DFT results

With DFT-r2SCAN, we obtain for a 2D form of GaTe a calculated minimum direct band gap of 2.273 eV.
Calculations on Al$_5$N$_2$PAs$_2$ (space group #160) with PET-OMAD-S (machine-learned potential) yield a single-crystal elastic constant C44 of 33.99 GPa, a Poisson's ratio (Voigt–Reuss–Hill average) of 0.340, a Vickers hardness (empirical model) of 5.048 GPa, a longitudinal sound velocity v$_l$ (polycrystalline) of 6.382 km/s, an aggregate shear-wave velocity V$_S$ of 3.144 km/s and an elastic Debye temperature θ$_D$ of 409.7 K.